DFT results

| formula | symmetry | theory | remark | energy of mixing from ZnHg3Te4 and ZnCd3Te4 in the P-43m structure [meV/atom] |
|---|---|---|---|---|
| tetragonal ZnCdHg2Te4 | P-42m | N12-SX | doubtful: it includes the strain energy of another functional's geometry | 0.764 |